DFT results

formula	case	functional	remark	energy change on moving the solute from a substitutional site in bulk NiAl to the most stable segregation site [eV]
Σ3 (112)[1-10] symmetric tilt CSL boundary in CsCl-type NiAl with Al substituted by Ta	one segregated atom for every 0.80 nm² of boundary	RPBE	not checked against measurements	-0.06